Calculated properties

| Crystal | Space group | Case | Functional | Remark | Result |
|---|---|---|---|---|---|
| ordered GeSe0.75S0.25 | P-1, no. 2 | point defect Ar_i, alloy with ordered site occupancies | HSE06 | the guest may have taken a host atom's site; this charge state isn't settled | dNN(Ar–Se) at q = +2 2.89 angstrom; dNN(Ar–Ge) at q = 0 3.00 angstrom |
| the reaction AlH2(dmap)* → AlH(dmap)* + H* on Al-terminated Ni2Al3(10-11) | - | dmap: 1-dimethylamino-2-propoxide | optB88-vdW//rev-vdW-DF2 | this method puts whole depositions too far uphill | reaction energy E_rxn, non-interacting separate adsorbates 0.08 eV |
| an extra Ni atom in amorphous SiBCN with 8% H | - | charge 0, mean over cells | r2SCAN+rVV10 on r2SCAN geometries | not checked against measurements; the glass is a bond-switching model; the guest binds to a flaw of the glass in some cells; a lower path may be missing | ΔE‡ for 10 Å migration from the lowest-energy site 2.78 eV |
| Co(iPr-amd)2 adsorbed on Co/Si-terminated CoSi(100) precovered with 2.6 CH3 per nm² | - | 1.56 nm² cell, iPr-amd: N,N'-diisopropylacetamidinate | r2SCAN+rVV10//rev-vdW-DF2 | the same calculation in rev-vdW-DF2 missed its lab check on clean surfaces; a bond is so stretched that an adsorbate may be little more than its pieces; the energy of spin polarization is rev-vdW-DF2's; close to its periodic image, so may depend on the cell's size; the slab's lower magnetic state isn't used; may be bound too weakly, as this method favours another spin | adsorption energy relative to that on the clean surface (positive = destabilized) 1.23 eV |
| In-Ga-Zn oxide (amorphous, 2:3:1 metal atomic ratio) | - | Ga atom (with a share of the trapped electrons; neighbours O at 1.87, 1.88 and 1.95 Å; nearest metal In at 2.68 Å; 1.64 Å from the defect) at an O vacancy (charge 0; the missing O was bonded to 1 In and 2 Ga; nearest metals Ga at 1.6 Å, In at 1.7 Å, Ga at 2.2 Å, Zn at 2.9 Å and In at 3.1 Å) | r2SCAN ΔSCF | not checked against measurements; a learned potential made the glass | Ga 2p BE shift vs. mean Ga BE of the defect-free film -0.39 eV |
| hydroxylated monoclinic ZrO2(-111), with 4.5 bridging OH per nm² | - | O atom (bonded to C and Si; one of 3 alike) of intact adsorbed (3-aminopropyl)triethoxysilane, coverage 0.75 per nm² | r2SCAN ΔSCF on r2SCAN+rVV10 geometries | not checked against measurements; a bond of the surface opens | core-level O 1s binding-energy shift (relative to O bonded to C and Si in gaseous APTES) 0.30 eV; initial-state part of the O 1s shift (relative to O bonded to C and Si in gaseous APTES) 1.02 eV; final-state (screening) part of the O 1s shift (relative to O bonded to C and Si in gaseous APTES) -0.72 eV |
| reaction CHCHCCH(O)CH2CH2CCH* + O* → CHCHCCH(O)CH2CH2CC* + OH* on the Rh(100) surface | - | - | optB88-vdW//rev-vdW-DF2 | not checked against measurements | reaction energy E_rxn, non-interacting separate adsorbates -0.02 eV |
| HfO2/SiO2 on a (110)-oriented silicon substrate | - | O vacancy (charge +2; 3.5 Å into the amorphous HfO2 from the SiO2/HfO2 interface nearest the channel's upper face; nearest its centre are O at 1.3 Å, Hf at 2.0 Å and Hf at 2.0 Å) in a stack | PBEsol on HSE06 geometries | atoms' shifts narrowly missed their lab check; one small model of the interface; includes a wider rearrangement of the stack; atoms move off their sites; the defect has rebonded away from its first site | initial-state contribution to the defect-induced O 1s binding-energy shift of an atom 2.7 Å from the defect's center 0.18 eV; initial-state contribution to the defect-induced Hf 4f binding-energy shift of an atom 2.7 Å from the defect's center 0.14 eV; initial-state O 1s core-level shift (CLS) in binding energy due to the defect for a single atom at 3.0 Å from its centre (lower in value of 2 inequivalent sites there) 0.25 eV; defect-induced O 1s core-level binding energy shift (initial-state approximation, single atom at 3.0 Å from the defect centre, higher-valued of 2 groups there) 0.39 eV; initial-state contribution to the defect-induced Hf 4f binding-energy shift of an atom 3.2 Å from the defect's center 0.49 eV; initial-state contribution to the defect-induced O 1s binding-energy shift of an atom 3.2 Å from the defect's center 0.24 eV |
| GaN (gallium mononitride) | - | Zn_Ga-Mn_Ga pair, charge +1, spin 1, about Cs symmetry, nucleus: Ga with 4 N at 1.93 to 2.02 Å, 3.2 Å from the atom with the most spin, mean of 2 alike | r2SCAN on HSE06 geometries | the isotropic part lacks core polarization; in a test radical the isotropic part was over 25% off the all-electron value | A_iso(⁶⁹Ga) 27.1 MHz; axial hyperfine coupling constant b of ⁶⁹Ga (with A∥ = a + 2b) 2.15 MHz |
| one Ne atom on free-standing monolayer 1H-MoS2 with a hole of one ring (three Mo and three S columns) | - | at the bottom of the physisorption potential well | HSE06-D3(BJ) on r2SCAN+rVV10 geometries | - | magnitude of the largest atomic moment opposing the main one, in its PAW sphere 0.50 μB; largest local magnetic moment (magnitude, within the PAW sphere) 0.61 μB; calculated zone-center energy gap in a periodic sheet of 72 atoms 0.88 eV |
| (110) surface of RuAl with 1.0 terrace Br per nm² | - | etch step *RuBr + *Br → RuBr2(g) (the Ru is an adatom, and takes Br from the terrace), surface unit cell of 1.00 nm² | RPBE//r2SCAN+rVV10 | not checked against measurements; a higher saddle may lie on the way; its electronic state is in doubt; r2SCAN+rVV10's magnetism here may be an artefact; the open-shell product is less sure | effective barrier including desorption, defined as the largest rise from any state to a later state 3.85 eV |
| rutile tin(IV) oxide | P42/mnm, no. 136 | point defect S_O, μ_tot(q = +2) = 0 μB, μ_tot(q = +1) = 1 μB, q = +2 in a metastable atomic configuration | r2SCAN | one charge is never the lowest (negative U); one vibration describes it poorly; such values missed their lab check | effective phonon energy at charge +2, +2/+1 configuration coordinate 55 meV; effective phonon energy at charge +1, +2/+1 configuration coordinate 27 meV |
| GaSb (gallium(III) antimonide) | F-43m, no. 216 | P_Sb at the Sb core of the 30° Shockley partial dislocation, Burgers vector 1/6⟨112⟩, line along ⟨110⟩, glide plane (111), core structure: glide set, with its core atoms paired along the line, one defect per 17.3 Å of line | r2SCAN | - | nearest-neighbour distance of P in the bulk, charge state 0 2.43 angstrom; Löwdin partial charge of P in the bulk for the 0 charge state -0.05 e; relaxation volume Ω_rel in the bulk for charge state 0 -19.8 Å^3 |
| the reaction CHCHCCHCH* → CHCHCCHC* + H* on Al-terminated NiAl(100) | - | - | rev-vdW-DF2 | this method missed its lab check | Ea from the adsorbed reactant 2.07 eV |
| gaseous C2F5CH2OH | - | name: 2,2,3,3,3-pentafluoro-1-propanol | G0W0@ωB97X-D3(BJ)//ωB97X-D3(BJ) | not checked against measurements | IE of occupied level 12, numbered from the top with degenerate levels merged 20.9 eV; IE of occupied level 13, numbered from the top with degenerate levels merged 21.1 eV; IE of occupied level 14, numbered from the top with degenerate levels merged 22.6 eV; IE of occupied level 15, numbered from the top with degenerate levels merged 24.3 eV; IE of occupied level 16, numbered from the top with degenerate levels merged 26.3 eV; IE of occupied level 17, numbered from the top with degenerate levels merged 33.1 eV |
| InP (indium monophosphide) | - | V_In-Se_P pair, charge -1, spin 1/2, about Cs symmetry, nucleus: P with 4 In at 2.56 to 2.58 Å, 4.06 Å from the atom with the most spin, mean of 2 alike | r2SCAN on HSE06 geometries | - | Voronoi spin population of the atom 0.045 electrons |
| NiSi (nickel monosilicide) | Pnma, no. 62 | freestanding 0.67-nm-thick (010)-oriented thin film, slab of 4 atomic layers, ordered Cl adlayer (3.5 atoms/nm²) on the top surface | PBEsol on rescaled r2SCAN geometries | this method missed its lab check on elements' work functions | WF (avg. of top and bottom faces) 4.99 eV |
| Ge dangling bond with three Ge back-bonds in the near-interface region of Ge(001) covered by SiO2 | - | 1.1 Å into the Ge from interface 2, total charge 0, reaction: Ge• + H2O → Ge-OH + H | RPBE | one path at one site in one model; the released atom ends up bonded, not free; not checked against measurements | reaction energy 1.41 eV |
| Sb-doped InGaZnO4 (R3m, 11.1% of Ga sites substituted, 1.4×10²¹ cm⁻³) | - | crystal with Ga and Zn in separate layers, periodic array of neutral dopants, at the undoped r2SCAN lattice, a competing form, site symmetry 1 | r2SCAN | not checked against measurements | energy relative to the preferred form with site symmetry m 0.01 eV; average first-shell distance around antimony 2.245 angstrom; min. NN distance of Sb 1.991 angstrom; maximum nearest-neighbour distance of Sb 3.055 angstrom; shift of Sb away from its nominal lattice site 0.35 angstrom |
| reaction HfCp2(NH)* → HfCp2N* + H* on Hf/N-terminated HfN(100) | - | - | harmonic transition-state theory on RPBE//rev-vdW-DF2 | an adsorbate's ring lies on the surface, and has nearly left its metal | log10 of the forward rate constant in s⁻¹ at 200 °C -6.2; log10 of the forward rate constant in s⁻¹ at 300 °C -2.9; log10 of the forward rate constant in s⁻¹ at 400 °C -0.6; log10 of the reverse rate coefficient in s⁻¹ per surface site at 300 °C, for unit coverages of the reacting species -2.4 |
| amorphous GaZnO_x (Ga/Zn = 5/1) | - | O atom (bonded to 2 Ga and 1 Zn; 2.98 Å from the defect) at interstitial H (charge -1; as a hydroxyl; nearest metals Ga at 2.4 Å, Ga at 2.5 Å, Ga at 2.6 Å, Ga at 3.1 Å and Ga at 3.2 Å) | r2SCAN | such values missed their lab check; a learned potential made the glass; metals trap two of the electrons; includes a lasting rearrangement of the glass | ¹⁷O QCC (C_Q) 4.85 MHz; η (EFG) 0.45 |
| pristine Mo(110) slab | - | band of the symmetric Mo-C stretch of CH bonded to two C and Mo (mixed with the symmetric Mo-C stretch of CH bonded to two C and two Mo; one mode per cell) at the reacting site after the step C5H5* → C5H4* + H* (earlier: Cp is adsorbed alone), 1.1 nm² supercell | PBEsol | such values missed their lab check in r2SCAN+rVV10; the product may have lower forms | harmonic wavenumber 369 1/cm |
| AlN (aluminium nitride) | - | V_Al-B_Al pair, charge -3, C1 symmetry, local vibrational mode: the only one, mainly a stretch of N-B | r2SCAN | the structure may be metastable in r2SCAN | change in harmonic wavenumber when the defect's boron-11 atom is replaced by boron-10 20.3 1/cm; harmonic ¹⁴N → ¹⁵N isotope shift for an N atom 1.50 Å from the defect B atom -13.3 1/cm |
| HfSiO4 (hafnium(IV) silicate) | I41/amd, no. 141 | Si_Hf-Al_Si pair, charge -2, spin 1/2, about C1 symmetry, nucleus: Al with 4 O at 1.72 to 1.75 Å, part of the defect, 3.34 Å from the atom with the most spin | PBEsol on HSE06 geometries | - | ²⁷Al CQ -9.05 MHz; Voronoi spin population of the atom 0.002 electrons |
| cubic diamond (carbon) | - | point defect S_C, charge -1, spin 1/2, about C2v symmetry, nucleus: C with 4 C at 1.52 to 1.55 Å, 2.54 Å from the atom with the most spin, mean of 2 alike | HSE06 | probably depends on the cell's size | ¹³C isotropic hyperfine parameter a_iso 25.3 MHz; b(¹³C) (where A∥ = a + 2b) 0.65 MHz; Voronoi spin population of the atom 0.010 electrons; s-orbital spin population in the atom's PAW sphere 0.003 electrons; atomic p spin population ρp (PAW sphere) -0.002 electrons |
| metal–ferroelectric–metal stack (P4mm PbTiO3 (001) film, NiAl (001) electrodes with Ni termination, short-circuited) | - | 16 cation planes thick, ending in TiO2 below and PbO above, CsCl-type NiAl strained to fit the film, abrupt single-domain model, at the top electrode | r2SCAN+rVV10 | this method missed its lab check; carriers spilled into the film in r2SCAN+rVV10, so barriers and fields reflect a pinned band edge, not the interface; includes any change in the interface's bonding | ferroelectric modulation of the electron barrier height (polarisation away from minus towards the electrode) 0.44 eV; screening length λ_eff 0.027 angstrom |
| a-InGaZnO4 surface at a coverage of 6.9 OH/nm² | - | band of the bend of OH bonded to Ga and In (the higher in wavenumber of 2 such; one mode per cell) at the reacting site after the step O-MoO2Cl* + H2O → O-MoO2(OH)* + HCl (earlier: MoO2Cl2 binds at O-H and loses Cl as HCl), 1.2 nm² supercell | rev-vdW-DF2 | such values missed their lab check in r2SCAN+rVV10; one small patch, and a learned potential made the glass; the product may have lower forms | harmonic wavenumber 1054 1/cm |
| Zn/Hf co-doped rocksalt Al0.67Sc0.33N with 8.33% Zn and 8.33% Hf on the cation sites | - | σ = 0, single SQS configuration, Al24Sc16Hf4Zn4N48 | LDA | the same calculation in r2SCAN+rVV10 missed its lab check | energy above the wurtzite phase -29.2 meV per formula unit |
| WSi2 | - | step along [1-11] on the (110) surface, C11b structure, unreconstructed, one layer high, from the vicinal (4 3 -1) surface with terraces 13.7 Å wide, third lowest-energy edge termination in PBEsol at midway chemical potentials, whose least coordinated atom is W with 5 neighbours, with 1 fewer Si atom per period than the crystal and its terraces would have, for the Si atom with 7 neighbours within 3.13 Å | PBEsol | - | outward displacement from the bulk position normal to the vicinal surface -0.04 angstrom; mean signed deviation of bond lengths from their bulk values -0.1 % |
| C in place of one Ti atom 0.4 Å below the Si/Ti-terminated TiSi(210) surface | - | axes b < c < a, C relaxes off the site | RPBE on rescaled rev-vdW-DF2 geometries | the same calculation in rev-vdW-DF2 missed its lab check on pure metals | substitution energy E_subst with CH4 gas minus 2 H2 as the C source and solid Ti as the Ti sink 4.68 eV; ΔE_seg (this site minus the equivalent site at 5.1 Å depth) -1.22 eV |
| MoN (molybdenum mononitride) | Pnma, no. 62 | point defect Au_i | RPBE on r2SCAN geometries | not checked against measurements; the perfect host can distort, which makes this less sure; it pushes an atom of N off its site | heat of solution of Au from bulk gold 8.68 eV |
| sinoite (disilicon dinitride oxide) | - | point defect P_Si, total magnetic moment 0 μB for q = -1 and 1 μB for q = -2 | DD-r2SCAN | it has rearranged away from the named sites; one charge is never the lowest (negative U); one vibration describes it poorly; from an extrapolated curve; such barriers missed their lab check, and real ones can be far lower | Marcus barrier height for electron trapping at the defect with charge -1 0.25 eV |